Simulation summary

ωB97M-V/SMD//B3LYP-D4 with 12 explicit outer waters plus a DLPNO-CCSD(T) correction found without them run on complexation reaction [Ti(OH)4(H2O)2] + CH4N2O ⇌ [TiO(CH4N2O)(OH)2(H2O)2] + H2O in aqueous medium, ligand, in any protonation state: urea (remark: not checked against measurements, and ωB97M-V/SMD's mean absolute error on binding constants is 1.8 log units) finished: log10 of the equilibrium constant at 25 °C = 8.4
ωB97M-V/SMD//B3LYP-D4 with no outer waters run on ligand exchange between [SiF3(OH)3]²⁻ and HF in water (yielding [SiF4(OH)2]²⁻ + H2O) (remark: not checked against measurements, and ωB97M-V/SMD's mean absolute error on binding constants is 8.1 log units) finished: log10 of the equilibrium constant at 25 °C = 12.1, standard Gibbs energy of reaction at 25 °C = -69.1 kJ/mol
PBE0-D3(BJ)/SMD//B3LYP-D4 with no outer waters run on complexation reaction [WO2(C2H4NO2)(OH)(H2O)] + C2H5NO2 ⇌ [WO2(C2H4NO2)(C2H5NO2)(OH)] + H2O in aqueous medium, ligand, in any protonation state: glycinate (remark: not checked against measurements, and ωB97M-V/SMD's mean absolute error on binding constants is 8.1 log units) finished: log10 of the equilibrium constant at 25 °C = 2.7
ωB97M-V/SMD//B3LYP-D4 with 12 explicit outer waters run on complexation reaction [VO(OH)3] + H4SiO4 ⇌ [VO(H3SiO4)(OH)2] + H2O in aqueous medium, ligand, in any protonation state: silicate (remark: not checked against measurements, and ωB97M-V/SMD's mean absolute error on binding constants is 1.8 log units) finished: log10 of the equilibrium constant at 25 °C = 2.5, standard Gibbs energy of reaction at 25 °C = -14.2 kJ/mol